compound	method	remark	separation work [J/m^2]
ZrRu (100) [Pm-3m]/MgTe2 (100) [Pa-3] stack	r2SCAN+rVV10	this method failed a lab check: work of separation	2.65